MgInSnPb (P4mm, tetragonal)
functional: DFT-PBEsol
lowest optical phonon at the zone centre (negative if imaginary): 33.08 cm⁻¹

Cs₂MnBr₄ (cesium tetrabromomanganate(II)) (I4/mmm, tetragonal)
functional: DFT-PBEsol
remark: not the ground state
lowest optical phonon at the zone centre (negative if imaginary): 40.77 cm⁻¹

Au6In2Sb (C2/m)
functional: DFT-PBEsol
lowest optical phonon at the zone centre (negative if imaginary): 13.17 cm⁻¹

MnCoZrSi₂ (I-4m2, tetragonal)
functional: DFT-r2SCAN
remark: doubtful
lowest optical phonon at the zone centre (negative if imaginary): 165.8 cm⁻¹

C₁₂H₄F₄Cl₂O₂ (P-1, triclinic)
functional: PET-MAD-S 1.6+D3(BJ) (machine-learned potential)
lowest optical phonon at the zone centre (negative if imaginary): 38.63 cm⁻¹

NbVPt14 (Imm2)
functional: SevenNet-0 (machine-learned potential)
lowest optical phonon at the zone centre (negative if imaginary): 32.24 cm⁻¹

CaLa₂Se₃ (P-3m1, trigonal)
functional: SevenNet-0 (machine-learned potential)
lowest optical phonon at the zone centre (negative if imaginary): 65.48 cm⁻¹

AlB2NSb2 (P3m1)
functional: DFT-PBEsol
lowest optical phonon at the zone centre (negative if imaginary): 57.93 cm⁻¹

Ti6CrNi5 (Cmmm)
functional: DFT-PBEsol
lowest optical phonon at the zone centre (negative if imaginary): 42.48 cm⁻¹

L21 UNi₂In
functional: SevenNet-l3i5 (machine-learned potential)
lowest optical phonon at the zone centre (negative if imaginary): 18.17 cm⁻¹

Sr₃CoBi₂O₉ (P-3m1, trigonal)
functional: SevenNet-0 (machine-learned potential)
lowest optical phonon at the zone centre (negative if imaginary): -152.7 cm⁻¹

TlLiIrCl6 (P312)
functional: MACE-MPA-0 (machine-learned potential)
remark: doubtful: it relaxed to a cell whose proportions differ from the given one's by over 8%
lowest optical phonon at the zone centre (negative if imaginary): 34.40 cm⁻¹

Ca3Au2AgIn3 (P-62m)
functional: PET-OMAD-S (machine-learned potential)
lowest optical phonon at the zone centre (negative if imaginary): 63.69 cm⁻¹

Hf₆NiPt (Pm-3, cubic)
functional: PET-OMat-S (machine-learned potential)
lowest optical phonon at the zone centre (negative if imaginary): 55.26 cm⁻¹

C₆H₁₄N₂Te₁₀ (P-1, triclinic)
functional: rVV10
lowest optical phonon at the zone centre (negative if imaginary): 32.17 cm⁻¹

Sc₄Tl₄Te₇Se (R3m, rhombohedral)
functional: PET-OMAD-S (machine-learned potential)
lowest optical phonon at the zone centre (negative if imaginary): 23.81 cm⁻¹

Cd₂Zn₃Se₃Te₂ (R3m, rhombohedral)
functional: Stillinger-Weber (force field)
lowest optical phonon at the zone centre (negative if imaginary): 34.53 cm⁻¹

Mn₂Co₂Ni₅ (C2/m, monoclinic)
functional: MEAM (force field)
lowest optical phonon at the zone centre (negative if imaginary): 165.4 cm⁻¹

USAs (P4/nmm, tetragonal)
functional: DFT-PBEsol
lowest optical phonon at the zone centre (negative if imaginary): 74.74 cm⁻¹

Ag₂LaSbTe₃S (Pm, monoclinic)
functional: PET-OMat-S+D3(BJ) (machine-learned potential)
lowest optical phonon at the zone centre (negative if imaginary): 29.60 cm⁻¹

RbReO4 (I41/a), +3% biaxial strain in the (100) plane, other dimensions held
functional: DFT-PBEsol
lowest optical phonon at the zone centre (negative if imaginary): 37.59 cm⁻¹
mean electronic relative permittivity: 2.557
long-wavelength refractive index (mean over directions): 1.599

Ti₃Pt₂NiSi₃ (P3m1, trigonal)
functional: PET-OMat-S (machine-learned potential)
lowest optical phonon at the zone centre (negative if imaginary): 79.08 cm⁻¹

InAlAs₂ (P3m1, trigonal), -3% (11-20) biaxial strain
functional: DFT-HSE06
lowest optical phonon at the zone centre (negative if imaginary): 51.87 cm⁻¹

WTiS₄ (Cm, monoclinic)
functional: GFN1-xTB (tight binding)
remark: doubtful: it relaxed to a cell whose proportions differ from the given one's by over 8%
lowest optical phonon at the zone centre (negative if imaginary): 113.2 cm⁻¹